Calculated properties

crystal, symmetry, case, functional, remark, surface energy γ [J m⁻²]
Sr₂Ir, "Fm3̄m, no. 225", "(110)-oriented surface, 10.1 Å film", PET-MAD-S 1.6 (machine-learned potential), -, 0.65
Zr₅Se₄, "I4/m, no. 87", "(110)-oriented surface, 21.9 Å film", BEEF-vdW, doubtful: it includes the strain energy of another functional's geometry, 0.57
CdAlSbS, "R3m, no. 160", "(112̄0)-oriented surface, 4.3 Å film", PET-OMat-S (machine-learned potential), -, 0.30
Mg₅Pt₆Al, "Immm, no. 71", "(001)-oriented surface, 12.4 Å film", r²SCAN, -, 1.55
MgZn2S2Se, Imm2, "(100) surface, 7.8 Å film", r²SCAN, -, 0.50
Ti₃In, "Pm3̄m, no. 221", "(111)-oriented surface, 4.7 Å film", HSE03, doubtful: it includes the strain energy of another functional's geometry, 1.76
Pt₄NiAg, "P4/mmm, no. 123", "(110)-oriented surface, 7.8 Å film", r²SCAN, doubtful: it includes the strain energy of another functional's geometry, 1.97
orthorhombic LaS₂, -, "(100)-oriented surface, 8.0 Å film", MACE-MPA-0 (machine-learned potential), -, 0.44
RbMgSb, "P4/nmm, no. 129", "(100)-oriented surface, 7.3 Å film", TM, doubtful: it includes the strain energy of another functional's geometry, 0.51
Pt₈In, "I4/mmm, no. 139", "(100)-oriented surface, 4.2 Å film", HSE06, doubtful: it includes the strain energy of another functional's geometry, 2.15
NiV₂O₆, "Amm2, no. 38", "(010)-oriented surface, 8.0 Å film", HSE06, -, 0.51
InAlAsSb, "Pmn2₁, no. 31", "(110)-oriented surface, 7.5 Å film", SCAN, doubtful: it includes the strain energy of another functional's geometry, 0.52
Sr₂Pt₂In, "C2/c, no. 15", "(100)-oriented surface, 5.0 Å film", HSE06, doubtful: it includes the strain energy of another functional's geometry, 0.75
K₅AuCl₄, "C2/m, no. 12", "(010)-oriented surface, 8.9 Å film", optPBE-vdW, doubtful: it includes the strain energy of another functional's geometry, 0.34
W4Mo2C3, Cm, "(010) surface, 18.0 Å film", MACE-MPA-0 (machine-learned potential), -, 3.32
Y₃Sc₂, "R3̄m, no. 166", "(112̄0)-oriented surface, 6.8 Å film", LDA, doubtful: it includes the strain energy of another functional's geometry, 1.26